First-principles data

Task: estimate the PBEsol result for substitutional niobium on the zirconium site (Nb_Zr) in MgCu2-type Zn₂Zr (1 in 8).
Answer: substitution energy E_sub 0.51 eV

Q: What does LDA give for substitutional selenium on the nitrogen site (Se_N) (site 3 of 4) in AlSc₅N₆ (P2/m) (1 in 12)?
A: The substitution energy E_sub is 3.83 eV.

Task: estimate the PET-OMat-S (machine-learned potential) result for Cd substituting for Al in AlN (F-43m) (1 in 27).
Answer: substitution energy E_sub 5.45 eV

Task: estimate the r2SCAN result for substitutional tungsten on the zirconium site (W_Zr) (site 1 of 2) in TiZr₂HfSi₄ (Pm) (1 in 8).
Answer: substitution energy E_sub 2.18 eV

Task: estimate the PBE result for Hg substituting for Ga in InGaZnO4 (R3m) (1 in 4) (remark: doubtful: it includes the strain energy of another functional's geometry).
Answer: substitution energy E_sub 4.91 eV

Task: estimate the LDA result for substitutional magnesium on the gallium site (Mg_Ga) in gallium mononitride (Cmc2₁) (under +1.2% of biaxial strain in the (11-20) plane, 1 in 16).
Answer: substitution energy E_sub 1.09 eV

Task: estimate the PET-OMAD-S (machine-learned potential) result for substitutional bismuth on the antimony site (Bi_Sb) in nisbite (nickel diantimonide) (1 in 16).
Answer: substitution energy E_sub 0.31 eV

Task: estimate the PBEsol result for substitutional silicon on the aluminum site (Si_Al) (site 2 of 3) in ordered Ga₀.₅Al₁.₅O₃ (P1) (1 in 9) (remark: doubtful: it relaxed to a cell whose proportions differ from the given one's by over 8%).
Answer: substitution energy E_sub 3.48 eV